Computed values

Crystal & Space group & Theory & Result \\
\hline
Zr₄Au₂In₅ & P2/m & DFT-r2SCAN & states at the Fermi level per eV per atom of its element (Zr 4d) 0.92; states at the Fermi level per eV per atom of its element (Au 5d) 0.10; states at the Fermi level per eV per atom of its element (In 5s) 0.021; states at the Fermi level per eV per atom of its element (In 5p) 0.21 \\
EuMnOS & P6₃mc & DFT-r2SCAN & net magnetic moment 0.00 μB per atom \\
Ga₂V₄O₉ & C2/c & r2SCAN+U & electrons per atom (filled shells, O 2p) 5.0; band centre from the valence band top (filled shells, O 2p) -4.51 eV \\
C₃₆H₃₆N₂Si₂ & P1̄ & r2SCAN+rVV10 & field gradient Vzz (N) -10.5 ×10²¹ V/m²; field gradient's asymmetry (N) 0.12; quadrupole coupling size (N) 5.17 MHz; highest NQR line (N) 4.03 MHz; field gradient Vzz (Si) 2.59 ×10²¹ V/m²; field gradient's asymmetry (Si) 0.16 \\
LaBi₂Cu₂O₄S₂ & I4/mmm & r2SCAN+rVV10 & mean Bader basin volume (La) 17.4 Å³; mean Bader basin volume (Bi) 19.9 Å³; mean Bader basin volume (Cu) 12.2 Å³; mean Bader basin volume (O) 13.5 Å³; mean Bader basin volume (S) 23.2 Å³ \\
KCuInCl5 & C2/c & r2SCAN+rVV10 & mean Bader basin volume (K) 21.6 Å³; mean Bader basin volume (Cu) 14.9 Å³; mean Bader basin volume (In) 14.0 Å³; mean Bader basin volume (Cl) 30.9 Å³ \\
Sr2YCu2NiO7 & Ima2 & r2SCAN+U & volume 12.9 Å³ per atom \\
Mn4CoRu3 & P4/mmm & DFT-r2SCAN & plasma frequency 4.23 eV; rms Fermi velocity 3.73 ×10⁵ m/s; resistivity times mean free path 11.6 ×10⁻¹⁶ Ω m²; lowest plasma frequency 3.73 eV; highest plasma frequency 4.46 eV; resistivity times mean free path along best axis 10.5 ×10⁻¹⁶ Ω m² \\
Ba₄ZnTiTa₂O₁₂ & I4₁/amd & DFT-r2SCAN & gap slope with pressure -18.6 meV/GPa; calculated gap slope with log volume 2.94 eV; hydrostatic bulk modulus 158 GPa \\
RbAg₂Zn₂Br₇ & R32 & r2SCAN+rVV10 & formation energy -0.85 eV per atom \\
NaPbBiS₃ & P2₁/m & r2SCAN+rVV10 shifted to the HSE06 gap & calculated onset above band gap 0.49 eV; onset of direct absorption at 10 per μm 2.70 eV; direct absorption at 589 nm 0.84 per μm; efficiency of an ideal solar cell 0.5 μm thick by direct absorption 16.7 % \\
V₂RuIr₅ & Pbam & DFT-r2SCAN & resistivity times mean free path along worst axis 10.8 ×10⁻¹⁶ Ω m² \\